Simulation summary

## PtCdSn (#62)
r²SCAN, from the optical spectrum results
Drude plasma energy ħω_p: 4.88 eV

## B2 YCd (#221)
r²SCAN, from the optical spectrum results
Drude plasma energy ħω_p: 4.35 eV